DFT results

Within r2SCAN, BaCdOTe [P63mc] is found to have an electronic dielectric permittivity εel (r2SCAN meta-GGA) of 5.41.